Computed values

At the DFT-r2SCAN level, CaAg2F8 (space group #124) shows a volume of 15.0 Å³/atom.
At the r2SCAN+rVV10 level, WRh3As5 (space group P21) shows a volume of 16.3 Å³/atom.
At the DFT-r2SCAN level, Sr7Ta4V2O21 (space group P1) shows a volume of 12.8 Å³/atom.
At the DFT-r2SCAN level, CdHf2O5 (space group #63) shows a volume of 14.3 Å³/atom.
At the DFT-r2SCAN level, Sn5Ge4 (space group #12) shows a volume of 29.5 Å³/atom.
At the r2SCAN+rVV10 level, BiSc3O6 (space group P21/c) shows a volume of 12.6 Å³/atom.
According to DFT-r2SCAN, ScAlTiO5 (space group #61) has a volume of 11.3 Å³/atom.
According to DFT-r2SCAN, Sr2Y2CP2 (space group #8) has a volume of 28.3 Å³/atom.